Simulation summary

| crystal | case | method | remark | result |
|---|---|---|---|---|
| non-crystalline GeS2 | one Cl2 molecule | transition-state theory on r2SCAN on r2SCAN+rVV10 geometries | not checked against measurements; a learned potential made the glass; for the intact gas, which may also react with the glass; uncertain by an order of magnitude or more; a real film may be far more permeable; in some cells the gas reacts beyond the saddle, or the barrier is only a lower bound for its path, or one of the path's saddles is unconfirmed, so the barrier may be too low | common logarithm of the infinite-dilution permeability in mol m⁻¹ s⁻¹ Pa⁻¹ at T = 200 °C (median of 5 supercells) -27.4; common logarithm of the infinite-dilution permeability in mol m⁻¹ s⁻¹ Pa⁻¹ at T = 400 °C (median of 5 supercells) -23.9 |
| hydrogenated amorphous silicon carbon nitride (SiCN:H) with 21 at.% H (model composition Si46N32C26H28) | one NH3 molecule, at one cell's bottleneck, in a ring of 7 Si, 2 C and 5 N atoms, centred 1.33 Å from the nearest atom of the undisturbed glass, closest contact H to H 1.70 Å | transition-state theory on r2SCAN+rVV10 | not checked against measurements; the glass is a bond-switching model; bonds of the glass change; may hold only below about 10^0 Pa; for the intact gas, which may also react with the glass; counted from a lower form of the glass; a lower path may be missing; uncertain by an order of magnitude or more; a real film may be far more permeable | log10 P at 25 °C for that cell (dilute-gas permeability P in mol/(m·s·Pa)) -61.2 |
| amorphous ZrSiO4 | one Ne atom | transition-state theory on rev-vdW-DF2 on r2SCAN+rVV10 geometries | not checked against measurements; a learned potential made the glass; uncertain by an order of magnitude or more; a real film may be far more permeable | common logarithm of the infinite-dilution permeability in mol m⁻¹ s⁻¹ Pa⁻¹ at T = 25 °C (median of 5 supercells) -37.8; common logarithm of the infinite-dilution permeability in mol m⁻¹ s⁻¹ Pa⁻¹ at T = 200 °C (median of 5 supercells) -28.9; common logarithm of the infinite-dilution permeability in mol m⁻¹ s⁻¹ Pa⁻¹ at T = 400 °C (median of 5 supercells) -24.4; common logarithm of the infinite-dilution permeability in mol m⁻¹ s⁻¹ Pa⁻¹ at T = 900 °C (median of 5 supercells) -19.8 |
| non-crystalline Ga2O3 | one N2 molecule | transition-state theory on r2SCAN+rVV10 | not checked against measurements; a learned potential made the glass; for the intact gas, which may also react with the glass; uncertain by an order of magnitude or more; a real film may be far more permeable; in some cells one of the path's saddles is unconfirmed, so the barrier may be too low, or a lower path may be missing, or the barrier is only a lower bound for its path | common logarithm of the infinite-dilution permeability in mol m⁻¹ s⁻¹ Pa⁻¹ at T = 25 °C (median of 5 supercells) -84.6; common logarithm of the infinite-dilution permeability in mol m⁻¹ s⁻¹ Pa⁻¹ at T = 200 °C (median of 5 supercells) -59.0; common logarithm of the infinite-dilution permeability in mol m⁻¹ s⁻¹ Pa⁻¹ at T = 400 °C (median of 5 supercells) -46.1 |
| amorphous TiSi2O6 | one NH3 molecule, at one cell's bottleneck, in a ring of 3 Ti, 6 Si and 9 O atoms, centred 2.25 Å from the nearest atom of the undisturbed glass, closest contact H to O 1.79 Å | transition-state theory on r2SCAN+rVV10 | not checked against measurements; a learned potential made the glass; bonds of the glass change; counted from a lower form of the glass; a lower path may be missing; uncertain by an order of magnitude or more; a real film may be far more permeable | log10 P at 200 °C for that cell (dilute-gas permeability P in mol/(m·s·Pa)) -19.8; log10 P at 400 °C for that cell (dilute-gas permeability P in mol/(m·s·Pa)) -18.4; log10 P at 900 °C for that cell (dilute-gas permeability P in mol/(m·s·Pa)) -16.9 |
| low-density SiO2 glass | one NO molecule | transition-state theory on r2SCAN+rVV10 | not checked against measurements; the glass is a bond-switching model; the search can miss sites where the gas takes an electron or reacts; uncertain by an order of magnitude or more; a real film may be far more permeable; in some cells what the saddle joins is unconfirmed, or the top is approximate, as no saddle converged | common logarithm of the infinite-dilution permeability in mol m⁻¹ s⁻¹ Pa⁻¹ at T = 25 °C (median of 5 supercells) -11.2; common logarithm of the infinite-dilution permeability in mol m⁻¹ s⁻¹ Pa⁻¹ at T = 200 °C (median of 5 supercells) -12.1; common logarithm of the infinite-dilution permeability in mol m⁻¹ s⁻¹ Pa⁻¹ at T = 400 °C (median of 5 supercells) -12.5; common logarithm of the infinite-dilution permeability in mol m⁻¹ s⁻¹ Pa⁻¹ at T = 900 °C (median of 5 supercells) -12.8 |
| amorphous Na2Si2O5 | one H2O molecule | transition-state theory on r2SCAN+rVV10 | not checked against measurements; a learned potential made the glass; for the intact gas, which may also react with the glass; uncertain by an order of magnitude or more; a real film may be far more permeable; in some cells one of the path's saddles is unconfirmed, so the barrier may be too low, or a lower path may be missing | common logarithm of the infinite-dilution permeability in mol m⁻¹ s⁻¹ Pa⁻¹ at T = 200 °C (median of 5 supercells) -18.1; common logarithm of the infinite-dilution permeability in mol m⁻¹ s⁻¹ Pa⁻¹ at T = 400 °C (median of 5 supercells) -17.5 |
| amorphous GeSe2 | one H2 molecule | transition-state theory on r2SCAN+rVV10 | not checked against measurements; a learned potential made the glass; uncertain by an order of magnitude or more; a real film may be far more permeable | common logarithm of the infinite-dilution permeability in mol m⁻¹ s⁻¹ Pa⁻¹ at T = 25 °C (median of 5 supercells) -19.0; common logarithm of the infinite-dilution permeability in mol m⁻¹ s⁻¹ Pa⁻¹ at T = 200 °C (median of 5 supercells) -16.5; common logarithm of the infinite-dilution permeability in mol m⁻¹ s⁻¹ Pa⁻¹ at T = 400 °C (median of 5 supercells) -15.2 |